Calculated properties

otherwise H-passivated Si(001)-2×1 surface with rebonded SB steps, reaction PCl3(g) → PCl2* + Cl* (dissociative adsorption) at two neighbouring rebonded atoms at a step's foot (bare Si and bare Si), 4.73 nm² surface cell by r2SCAN+rVV10 → P-Si internuclear distance across the new bond in the optimized product structure 2.30 Å, Cl-Si internuclear distance across the new bond in the optimized product structure 2.09 Å